- [Ca(C2O4)(OH)(H2O)6]⁻ dissolved in water, distorted dodecahedral, singlet, ligand bound by 1 carboxyl O; ligand, in any protonation state: oxalate: B3LYP-D4/C-PCM with no outer waters length of the bond between Ca and the carboxyl O of the ligand 2.383 Å, calcium–hydroxide bond length 2.407 Å, r_min(Ca–O_water) 2.444 Å, greatest calcium–oxygen bond length to an aqua ligand 2.631 Å